Crystal  Case  Method  Remark  Binding energy (positive if bound) relative to 2 separate atoms of interstitial F 7.2 Å into the bixbyite In2O3 (Fermi level at the VBM of bixbyite In2O3) [eV]
an O vacancy with added 2 F near the interface of amorphous Al2O3 on bixbyite In2O3(001)  2.4 Å into the bixbyite In2O3 from interface 1  DFT-r2SCAN  one site in one model; not checked against measurements  3.88